PBEsol on r2SCAN geometries gives Li in solid solution in TaN (tantalum nitride) (P6̄2m) (rich limits set by the pure elements or spontaneous vacancies, ignoring other compounds) (remark: the same calculation in r2SCAN missed its lab check; may not be converged with the cell's size; this route is in doubt) a Ta-rich equilibrium activation enthalpy of diffusion via V_Ta, with its most stable site as the zero of energy of 7.64 eV and a N-rich equilibrium activation enthalpy of diffusion via V_Ta, with its most stable site as the zero of energy of 4.95 eV.